Computed values

La5Gd3O12 (P1) by r²SCAN and HSE06 (remark: signs depend on the cell's orientation) => piezo constant e31 -0.03 C/m2, piezo constant e32 -0.04 C/m2, piezo constant e33 -0.06 C/m2, piezo constant e34 -0.01 C/m2, piezo constant e35 -0.01 C/m2, piezo constant e36 -0.01 C/m2
TiYSi2O7 (C2) by r²SCAN+U and HSE06 (remark: signs depend on the cell's orientation) => piezo constant e34 -0.58 C/m2, piezo constant e36 0.41 C/m2
CdGeAsP (Cc) by r2SCAN (remark: signs depend on the cell's orientation) => piezo constant e11 -0.07 C/m2, piezo constant e12 -0.01 C/m2, piezo constant e13 -0.01 C/m2, piezo constant e15 -0.09 C/m2, piezo constant e24 0.10 C/m2, piezo constant e26 0.04 C/m2
In4SiS4 (Cc) by r²SCAN+rVV10 and r²SCAN (remark: signs depend on the cell's orientation) => piezo constant e31 -0.45 C/m2, piezo constant e32 -0.15 C/m2, piezo constant e33 0.11 C/m2, piezo constant e35 0.13 C/m2
SnBeAg2Se4 (I-4) by r²SCAN+rVV10 and r²SCAN (remark: signs depend on the cell's orientation) => piezo constant e14 0.37 C/m2, piezo constant e15 0.00 C/m2, piezo constant e31 0.03 C/m2, piezo constant e36 0.08 C/m2
BaCu4TiO17P4 (P4212) by r²SCAN and HSE06 (remark: signs depend on the cell's orientation) => piezo constant e14 0.00 C/m2
YP3O9 (Cc) by r2SCAN (remark: signs depend on the cell's orientation) => piezo constant e31 0.01 C/m2, piezo constant e32 0.07 C/m2, piezo constant e33 -0.06 C/m2, piezo constant e35 -0.07 C/m2
Lu15YO24 (C2) by r2SCAN (remark: signs depend on the cell's orientation) => piezo constant e34 0.00 C/m2, piezo constant e36 -0.01 C/m2
Cd4TeSe3 (R3m) by r²SCAN+rVV10 and r²SCAN (remark: signs depend on the cell's orientation) => piezo constant e15 -0.10 C/m2, piezo constant e22 0.14 C/m2, piezo constant e31 -0.08 C/m2, piezo constant e33 0.24 C/m2
Hf3O3N2 (Cm) by r2SCAN (remark: signs depend on the cell's orientation) => piezo constant e31 0.10 C/m2, piezo constant e32 0.18 C/m2, piezo constant e33 0.53 C/m2, piezo constant e35 0.23 C/m2
BaAlSi4O3N5 (Cmc21) by r2SCAN (remark: signs depend on the cell's orientation) => piezo constant e15 -0.81 C/m2, piezo constant e24 0.11 C/m2, piezo constant e31 -0.14 C/m2, piezo constant e32 0.00 C/m2, piezo constant e33 0.08 C/m2
SnSbBS4 (P21) by r²SCAN+rVV10 and r²SCAN (remark: signs depend on the cell's orientation) => piezo constant e14 0.01 C/m2, piezo constant e16 -0.09 C/m2, piezo constant e21 -0.44 C/m2, piezo constant e22 0.09 C/m2, piezo constant e23 -0.16 C/m2, piezo constant e25 0.29 C/m2
plumboselite (Pb3O5Se) by r²SCAN+rVV10 and r²SCAN (remark: signs depend on the cell's orientation) => piezo constant e15 -0.42 C/m2, piezo constant e24 -0.11 C/m2, piezo constant e31 0.51 C/m2, piezo constant e32 0.09 C/m2, piezo constant e33 0.32 C/m2
AlInSb2 (I-42d) by r²SCAN+rVV10 and r²SCAN (remark: signs depend on the cell's orientation) => piezo constant e14 -0.07 C/m2, piezo constant e36 -0.10 C/m2
BaNa2Si2O6 (P21) by r2SCAN (remark: signs depend on the cell's orientation) => piezo constant e14 0.01 C/m2, piezo constant e16 0.19 C/m2, piezo constant e21 0.20 C/m2, piezo constant e22 -0.06 C/m2, piezo constant e23 -0.03 C/m2, piezo constant e25 0.03 C/m2
GaAlN2 (I-42d) by r2SCAN (remark: signs depend on the cell's orientation) => piezo constant e14 0.44 C/m2, piezo constant e36 0.41 C/m2
MgZnTeSe (R3m) by r²SCAN+rVV10 and r²SCAN (remark: signs depend on the cell's orientation) => piezo constant e15 0.05 C/m2, piezo constant e22 0.09 C/m2, piezo constant e31 0.08 C/m2, piezo constant e33 -0.17 C/m2
GaPO3Se (P1) by r2SCAN (remark: signs depend on the cell's orientation) => piezo constant e31 0.10 C/m2, piezo constant e32 0.01 C/m2, piezo constant e33 -0.36 C/m2, piezo constant e34 -0.05 C/m2, piezo constant e35 0.11 C/m2, piezo constant e36 -0.10 C/m2
NbAu3Te4 (P-43m) by r²SCAN+rVV10 and r²SCAN (remark: signs depend on the cell's orientation) => piezo constant e14 -0.16 C/m2
Ag2SrGeSeS3 (P1) by r2SCAN (remark: signs depend on the cell's orientation) => piezo constant e21 0.05 C/m2, piezo constant e22 -0.10 C/m2, piezo constant e23 0.20 C/m2, piezo constant e24 -0.06 C/m2, piezo constant e25 -0.03 C/m2, piezo constant e26 0.01 C/m2
Nb3FeBi6O18 (P1) by r²SCAN+U and HSE06 (remark: signs depend on the cell's orientation) => piezo constant e11 0.38 C/m2, piezo constant e12 -0.26 C/m2, piezo constant e13 0.56 C/m2, piezo constant e14 -0.32 C/m2, piezo constant e15 -0.19 C/m2, piezo constant e16 -4.05 C/m2
SrCl2·6H2O (P321) by r²SCAN+rVV10 and r²SCAN (remark: signs depend on the cell's orientation) => piezo constant e11 0.00 C/m2, piezo constant e14 0.02 C/m2
ZrP2Se6 (R3) by r²SCAN+rVV10 and r²SCAN (remark: signs depend on the cell's orientation) => piezo constant e11 0.01 C/m2, piezo constant e14 0.00 C/m2, piezo constant e15 0.02 C/m2, piezo constant e22 0.09 C/m2, piezo constant e31 0.01 C/m2, piezo constant e33 -0.02 C/m2
ZnHgSe2 (Cm) by r²SCAN+rVV10 and r²SCAN (remark: signs depend on the cell's orientation) => piezo constant e11 0.30 C/m2, piezo constant e12 -0.14 C/m2, piezo constant e13 -0.18 C/m2, piezo constant e15 0.13 C/m2, piezo constant e24 -0.26 C/m2, piezo constant e26 -0.13 C/m2
AuBrF6 (P21) by r²SCAN+rVV10 and r²SCAN (remark: signs depend on the cell's orientation) => piezo constant e14 -0.04 C/m2, piezo constant e16 0.11 C/m2, piezo constant e21 0.05 C/m2, piezo constant e22 -0.05 C/m2, piezo constant e23 0.01 C/m2, piezo constant e25 -0.04 C/m2
KVO5P (P212121) by r²SCAN+U and HSE06 (remark: signs depend on the cell's orientation) => piezo constant e14 -0.11 C/m2, piezo constant e25 -0.09 C/m2, piezo constant e36 -0.07 C/m2
K3MoOS4H (Pmn21) by r²SCAN+rVV10 and r²SCAN (remark: signs depend on the cell's orientation) => piezo constant e15 0.08 C/m2, piezo constant e24 0.00 C/m2, piezo constant e31 0.11 C/m2, piezo constant e32 0.08 C/m2, piezo constant e33 0.01 C/m2
IrTaGe (F-43m) by r2SCAN (remark: signs depend on the cell's orientation) => piezo constant e14 0.01 C/m2
Mg2B24C (P-4n2) by r2SCAN (remark: signs depend on the cell's orientation) => piezo constant e15 -0.64 C/m2, piezo constant e31 -0.51 C/m2
Lu(CH3ON)2(HCO2)3 (C2) by r2SCAN (remark: signs depend on the cell's orientation) => piezo constant e14 0.06 C/m2, piezo constant e16 0.03 C/m2, piezo constant e21 0.14 C/m2, piezo constant e22 0.24 C/m2, piezo constant e23 0.06 C/m2, piezo constant e25 0.11 C/m2
Ga4SnSb2Se (I-42m) by r²SCAN+rVV10 and r²SCAN (remark: signs depend on the cell's orientation) => piezo constant e14 -0.37 C/m2, piezo constant e36 -0.32 C/m2
Cd2TeSe (I-42d) by r²SCAN+rVV10 and r²SCAN (remark: signs depend on the cell's orientation) => piezo constant e14 -0.15 C/m2, piezo constant e36 -0.14 C/m2